formula, symmetry, system, functional, result
YAl3N4 (yttrium aluminum nitride), "Cm, #8", "Cr-on-Y substitution, atomically ordered alloy", DFT (r2SCAN), chromium Bader net charge at a total defect charge of +3 1.86 e; chromium Bader net charge at a total defect charge of +2 1.79 e; chromium Bader net charge at a total defect charge of +1 1.70 e; chromium Bader net charge at a total defect charge of 0 1.54 e; chromium Bader net charge at a total defect charge of -1 1.25 e
alpha-Si3N4, -, interstitial Cr atom, DFT (r2SCAN), chromium Bader net charge at a total defect charge of +3 1.63 e; chromium Bader net charge at a total defect charge of +2 1.35 e; chromium Bader net charge at a total defect charge of +1 0.92 e; chromium Bader net charge at a total defect charge of -1 0.68 e; chromium Bader net charge at a total defect charge of -3 0.36 e